Compound, Symmetry, Case, Functional, Remark, Result
Ti2PtNiSi2, Pmn2_1, "neutral platinum-on-titanium antisite (Pt_Ti) (11-fold site), 24-atom supercell, referenced to the pure elements", PET-OMAD-S (machine-learned potential), -, formation energy 1.50 eV
ZrPdSn, F-43m, -, PET-OMat-S (machine-learned potential), -, highest Γ-point phonon frequency of the simulation cell 199.7 1/cm
InAlN2, Pmn2_1, -, PBE, -, bulk modulus B0 152 GPa
W5Mo2, C2/m, "(110) surface, 4.3 Å film", PBEsol, -, work function φ 4.60 eV
Hf2ZrTiO8, P-42m, "neutral hafnium-site vacancy (V_Hf), 24-atom supercell", PBEsol, doubtful, M_tot per cell 0.029 Bohr magnetons; highest spin moment of any atom 0.004 Bohr magnetons
TiPtSiGe, Pmn2_1, "(100)-oriented surface, film thickness 5.4 Å", PET-OMAD-S (machine-learned potential), -, surface energy 1.62 J/m^2
Zr2GeSi3N8, R-3m, -, PET-OMat-S (machine-learned potential), -, formation energy -0.79 eV/atom
ZrTiSi2, Pmc2_1, "(010)-oriented surface, film thickness 5.2 Å", RPBE, -, average DOS within approximately ±0.2 eV of the Fermi level 1.199 states/eV per atom
La5Sn3I, P6_3/mcm, -, r2SCAN, -, formation energy -1.04 eV/atom
AgCl, -, "film, in (001) orientation,, approximately 11 Å thick, with Na on the outermost Ag sites", r2SCAN, -, electron affinity χ 2.65 eV
IrPtSi2, Pmn21, "(100) surface, 3.5 Å film", PET-MAD-S 1.6 (machine-learned potential), -, surface energy 1.48 J/m^2
TaWN2, Imm2, "(100)-oriented surface, film thickness 4.4 Å", PET-OMat-S (machine-learned potential), -, surface energy 2.29 J/m^2